At the LAK level, ordered Sn0.875Si0.125 [P-4m2] shows an enthalpy of formation of 0.08 eV/atom.
According to MACE-MPA-0 (machine-learned potential), CoCu5 [P2/m] has an enthalpy of formation of 0.08 eV/atom.
At the DFT-HSE06 level, Pb3Cd2Se5 [R-3m] shows an enthalpy of formation of -0.60 eV/atom.
According to DFT-HSE06, ZnGd3O [R-3m] has an enthalpy of formation of -1.21 eV/atom.
According to SevenNet-l3i5 (machine-learned potential), AlTaO4 [Cmc21] has an enthalpy of formation of -2.70 eV/atom.
According to DFT-HSE06, SnReF6 [R-3] (remark: doubtful: it includes the strain energy of another functional's geometry) has an enthalpy of formation of -2.22 eV/atom.
According to DFT-HSE06, AuAgCl5 [C2/m] (remark: doubtful: it includes the strain energy of another functional's geometry) has an enthalpy of formation of -0.30 eV/atom.
According to BEEF-vdW, Ti2CrIr2NiGa2 [P-4m2] has an enthalpy of formation of -0.58 eV/atom.
At the DFT-r2SCAN level, TiNb4N5 [C2/m] shows an enthalpy of formation of -1.35 eV/atom.
According to DFT (LDA), Nb4Ru5Pt [C2/m] (remark: doubtful: it includes the strain energy of another functional's geometry) has an enthalpy of formation of -0.27 eV/atom.
According to DFT-PBEsol, Hf3Zr3AgSb2 [P-62m] has an enthalpy of formation of -0.45 eV/atom.
At the DFT-r2SCAN level, Ag7Cu [Fmmm] shows an enthalpy of formation of 0.05 eV/atom.